compound & case & theory & remark & result \\
\hline
bare GaAs(110) surface & surface Ga atom (bonded to 3 As, and to C of the adsorbate; 0.3 Å below the adsorbate-free surface's top heavy atom) beside intact adsorbed Pt(MeCp)Me3, 0.74 nm⁻² coverage & HSE06 ΔSCF on r2SCAN+rVV10 geometries & its lab check passed, but had no case like this; partly dissociated, with a bond stretched by over 18%; its calibration, in a metal, may not carry over & core-level Ga 2p3/2 binding energy (from the vacuum level of the adsorbate-free surface, calibrated to one measured line) 1121.56 eV \\
In-Ga-Zn oxide (amorphous, 3:1:1 metal atomic ratio) & O atom (neighbours Ga at 1.85 Å (which has 3 O), In at 2.15 Å (5 O), In at 2.32 Å (5 O), In at 2.34 Å (5 O); 2.86 Å from the defect) at an O vacancy holding one H (charge 0; as H on metal; the missing O was bonded to 2 In and 2 Zn; nearest metals Zn at 1.8 Å, In at 2.1 Å, Zn at 2.5 Å, In at 2.5 Å and Zn at 3.7 Å) & r2SCAN meta-GGA & not checked against measurements; a learned potential made the glass; it may ionize in a larger cell; this form is never the stable one in HSE06 & isotropic ¹⁷O hyperfine coupling -62.3 MHz; principal ¹⁷O hyperfine value (smallest in size) -53.6 MHz; principal ¹⁷O hyperfine value (middle in size) -53.7 MHz; principal ¹⁷O hyperfine value (largest in size) -79.6 MHz \\
polar orthorhombic (Pca21) Hf0.5Zr0.5O2 with Al on 3.12% of the cation sites, Gd on 3.12% of the cation sites and compensating vacancies on 1.56% of the O sites & stress-free, one quasi-random Hf15Zr15AlGdO63 cell, lowest unconstrained path found for polarization reversal in 32 formula units & r2SCAN+rVV10 & 4f levels left out & volume per cation site (at the transition state) 33.46 Å³; computed band gap (at the transition state) 4.61 eV \\
a free-standing (101) film of 6 cation layers cut from anatase (I41/amd) TiO2 & 2×1 cell, bare, doped with 1 Sr for Ti and 1 O vacancy per 39 Å² cell, dopants in the second cation layer & r2SCAN+rVV10 & not checked against measurements & solution energy (taking up rock-salt SrO and giving off rutile TiO2) 0.903 eV per Sr; change on doping in the vacuum-level step (face near the dopants minus far face) 0.28 eV \\